formula  symmetry  system  functional  remark  result
tetragonal palladium monoxide  P42/mmc  crystal structure from r2SCAN  DFT-r2SCAN  it has a gap, or nearly one, in some functional, so may be no metal  ballistic-limit conductance per cross-sectional area, current crossing the (001) plane 0.0883 ×10¹⁵ S/m²; ballistic-limit conductance per cross-sectional area, current crossing the (100) plane 0.118 ×10¹⁵ S/m²; ballistic-limit conductance per cross-sectional area, current crossing the (110) plane 0.122 ×10¹⁵ S/m²; ballistic-limit conductance per cross-sectional area, current crossing the (101) plane 0.114 ×10¹⁵ S/m²; ballistic-limit conductance per cross-sectional area, current crossing the (111) plane 0.120 ×10¹⁵ S/m²
CsCl-type RhGa  -  crystal structure from r2SCAN  DFT-HSE06  -  ballistic-limit conductance per cross-sectional area, current crossing the (001) plane 0.521 ×10¹⁵ S/m²; ballistic-limit conductance per cross-sectional area, current crossing the (110) plane 0.453 ×10¹⁵ S/m²; ballistic-limit conductance per cross-sectional area, current crossing the (111) plane 0.469 ×10¹⁵ S/m²
ScNiSn  P-62m  crystal structure from r2SCAN  DFT-HSE06  -  ballistic-limit conductance per cross-sectional area, current crossing the (0001) plane 0.522 ×10¹⁵ S/m²; ballistic-limit conductance per cross-sectional area, current crossing the (10-10) plane 0.0841 ×10¹⁵ S/m²; ballistic-limit conductance per cross-sectional area, current crossing the (11-20) plane 0.0818 ×10¹⁵ S/m²; ballistic-limit conductance per cross-sectional area, current crossing the (10-11) plane 0.454 ×10¹⁵ S/m²
Zr5ZnSn3  P63/mcm  crystal structure from r2SCAN  r2SCAN+SOC  -  ballistic-limit conductance per cross-sectional area, current crossing the (0001) plane 0.506 ×10¹⁵ S/m²; ballistic-limit conductance per cross-sectional area, current crossing the (10-10) plane 0.216 ×10¹⁵ S/m²; ballistic-limit conductance per cross-sectional area, current crossing the (11-20) plane 0.219 ×10¹⁵ S/m²; ballistic-limit conductance per cross-sectional area, current crossing the (10-11) plane 0.435 ×10¹⁵ S/m²